Calculated properties

Ti3NbTc4 (I4/mmm), (103) surface
functional: r²SCAN
work function: 4.0 eV

(101̄0) Ba₄RhPd₃ surface (P3̄m1)
functional: r²SCAN
work function: 1.7 eV